Simulation summary

formula & space group & functional & remark & result \\
\hline
LiBaP & P-62m & r2SCAN+rVV10 & - & computed smallest valence-to-conduction band gap at the same k-point 0.992 eV \\
AgNiAl2 & R3m & EAM (force field) & doubtful: it relaxed to a cell whose proportions differ from the given one's by over 8% & arithmetic mean of the Voigt and Reuss shear moduli 36.17 GPa; Young's modulus (Voigt–Reuss–Hill average) 97.51 GPa; elastic tensor component C11 168.1 GPa; elastic tensor component C12 86.85 GPa; elastic tensor component C13 74.74 GPa; elastic tensor component C33 155.8 GPa \\